Task: estimate the r²SCAN+SOC result for In5P2AsBi2 in R3m.
Answer: atomic volume 31 A^3/atom

Q: What does vdW-DF3-opt2 give for Ta6Te3S in Amm2?
A: The atomic volume is 22 A^3/atom.

Q: What does PET-OMat-S (machine-learned potential) give for CaAgGa$_2$Si in Imm2, No. 44?
A: The atomic volume is 20 A^3/atom.

Q: What does HSE give for Ta$_2$V$_2$W$_3$ in R-3m, No. 166?
A: The atomic volume is 16 A^3/atom.

Task: estimate the HSE12s result for MgY3N in Pmmm.
Answer: atomic volume 24 A^3/atom

Task: estimate the HSE result for MgPbSSe in P4/mmm, No. 123.
Answer: atomic volume 24 A^3/atom

Q: What does GGA-PBEsol give for yttrium sesquiselenide in C2/m, No. 12?
A: The atomic volume is 28 A^3/atom.

Task: estimate the DFT-LDA result for CsPS$_3$ in Immm, No. 71.
Answer: atomic volume 27 A^3/atom

Task: estimate the r²SCAN result for Fr$_2$PI$_4$Br in I4mm, No. 107.
Answer: atomic volume 49 A^3/atom

Q: What does r²SCAN give for B3 magnesium selenide?
A: The atomic volume is 26 A^3/atom.

Q: What does DFT-LDA give for BeHg3TeS3 in R3m (-2.4% uniaxial strain along [1-100])?
A: The atomic volume is 23 A^3/atom.

Task: estimate the MACE-MPA-0 (machine-learned potential) result for Cs4K3RbTe4 in P-43m.
Answer: atomic volume 54 A^3/atom

Q: What does r²SCAN give for ordered In$_{0.6}$Al$_{0.4}$P$_{0.4}$Sb$_{0.6}$ in R3m, No. 160 (-1.5% (0001) biaxial strain)?
A: The atomic volume is 28 A^3/atom.

Q: What does r²SCAN+rVV10 give for NbTa$_4$Mo in P3m1, No. 156?
A: The atomic volume is 18 A^3/atom.

Q: What does GGA-PBEsol give for ordered PtGa$_{0.25}$Al$_{0.75}$ in P4/mmm, No. 123?
A: The atomic volume is 14 A^3/atom.

Q: What does r²SCAN give for Sr$_2$Sc$_3$InO$_8$ in Cm, No. 8?
A: The atomic volume is 13 A^3/atom.

Q: What does GGA-PBEsol give for LiGaC in F-43m, No. 216?
A: The atomic volume is 10 A^3/atom.

Task: estimate the GGA-PBEsol result for SrCuO$_2$ in Cmcm, No. 63 (under 7.5 GPa pressure).
Answer: atomic volume 13 A^3/atom

Q: What does r²SCAN give for In5P4As in R3m?
A: The atomic volume is 26 A^3/atom.

Task: estimate the AM05 result for KSrSb in P4/nmm, No. 129.
Answer: atomic volume 43 A^3/atom

Q: What does BEEF-vdW give for NiAg$_4$Sn in C2/m, No. 12?
A: The atomic volume is 18 A^3/atom.

Q: What does PET-MAD-S 1.6+D3(BJ) (machine-learned potential) give for BeZn$_5$SSe$_5$ in Pm, No. 6?
A: The atomic volume is 21 A^3/atom.

Task: estimate the PET-OMat-S (machine-learned potential) result for Cu$_2$HgSnSTe$_2$Se in Cm, No. 8.
Answer: atomic volume 27 A^3/atom

Task: estimate the DFT-LDA result for LaPb$_2$ in I4$_1$/amd, No. 141.
Answer: atomic volume 31 A^3/atom

Task: estimate the PET-OMat-S (machine-learned potential) result for MgCd4Te5 in Imm2.
Answer: atomic volume 36 A^3/atom

Q: What does r²SCAN+rVV10 give for BiSbSSe$_2$ in P3m1, No. 156?
A: The atomic volume is 28 A^3/atom.

Task: estimate the PET-OMAD-S+D3(BJ) (machine-learned potential) result for ordered Ga$_{0.2}$Al$_{0.8}$P in I-4, No. 82 (-0.8% (001) biaxial strain).
Answer: atomic volume 20 A^3/atom

Q: What does GGA-PBEsol give for ordered Ba$_{0.5}$Sr$_{1.5}$MgSb$_2$ in Cm, No. 8?
A: The atomic volume is 34 A^3/atom.

Task: estimate the PET-OMat-S (machine-learned potential) result for TiRh$_2$Al$_3$ in P4/mmm, No. 123 (+1.5% (001) biaxial strain).
Answer: atomic volume 15 A^3/atom

Q: What does r²SCAN give for ordered Sn$_{0.5}$Si$_{0.25}$Ge$_{0.25}$O$_2$ in I-4m2, No. 119?
A: The atomic volume is 11 A^3/atom.

Q: What does MACE-MPA-0 (machine-learned potential) give for CaCo$_2$SiGa in I4mm, No. 107?
A: The atomic volume is 16 A^3/atom.

Task: estimate the rMS-RPBEl result for Hf$_2$TaSi$_6$ in C222, No. 21.
Answer: atomic volume 15 A^3/atom